First-principles data

Formula & Space group & Case & Theory & Remark & ω_max(Γ) [cm^-1] \\
\hline
orthorhombic Al5N3PAs & Imm2 & - & PET-OMAD-S (machine-learned potential) & without LO-TO splitting & 647 \\
tetragonal Al3N2As & I-4m2 & constrained to the Al3N2P lattice & HSE & without LO-TO splitting & 677 \\
Sr2Au3Pb & R-3m & on the lattice of Sr2Au3Ge & PET-OMat-S (machine-learned potential) & without LO-TO splitting & 170 \\
trigonal CsK2F3 & P-3m1 & - & N12 & without LO-TO splitting & 268 \\
tetragonal PdPtNi2GeSi & P4mm & - & MACE-MPA-0 (machine-learned potential) & without LO-TO splitting & 391 \\
tetragonal Na3LiTe2 & P-4m2 & - & LDA & without LO-TO splitting & 268 \\
AgI3 & R-3m & - & vdW-DF-cx & doubtful: it relaxed to a cell whose proportions differ from the given one's by over 8%; without LO-TO splitting & 133 \\
SnPbSi2O8 & P2/m & - & PET-OMAD-S+D3(BJ) (machine-learned potential) & without LO-TO splitting & 885 \\
monoclinic Ga2Al3As5 & Cm & uniaxial strain ε = -2.4% along [100] & HSE & without LO-TO splitting & 381 \\
orthorhombic NbZrW & Imma & - & HSE & without LO-TO splitting & 325 \\
tetragonal TiPd7 & I4/mmm & (100) biaxial strain, ε = -1.2% & PET-OMAD-S (machine-learned potential) & without LO-TO splitting & 242 \\
trigonal TiZrSSe3 & P3m1 & constrained to the TiMoSSe3 lattice & rVV10 & without LO-TO splitting & 359 \\
tetragonal Ti2Rh2AsP & P-4m2 & - & PET-OMAD-S (machine-learned potential) & without LO-TO splitting & 329 \\
tetragonal Cs2GaCl5 & I4mm & - & GGA-PBEsol & without LO-TO splitting & 339 \\
Ga3AlP2Sb2 & R3m & - & SevenNet-0 (machine-learned potential) & without LO-TO splitting & 416 \\
L12 FePd3 & - & under 2.5 GPa & r²SCAN & without LO-TO splitting & 225 \\
CaMgTe2 & R-3m & - & MACE-MPA-0 (machine-learned potential) & without LO-TO splitting & 238 \\
LuCoF6 & R-3 & - & GGA-PBEsol & without LO-TO splitting & 606 \\
monoclinic AlB5P5As & Pm & uniaxial strain ε = +1% along [010] & PET-OMat-S (machine-learned potential) & without LO-TO splitting & 744 \\
orthorhombic MoPt3 & Pmmn & (100) biaxial strain, ε = +1.6% & r²SCAN & without LO-TO splitting & 197 \\
stannite Cu2CdSnSe4 & I-42m & - & GGA-PBEsol & without LO-TO splitting & 224 \\
triclinic CuInPbTe3Se & P1 & - & r²SCAN & without LO-TO splitting & 190 \\
rhombohedral Ga3AlN2Sb2 & R3m & - & GGA-PBEsol & without LO-TO splitting & 647 \\
TiPdGeSi & Pmn21 & - & PET-MAD-S 1.6 (machine-learned potential) & without LO-TO splitting & 363 \\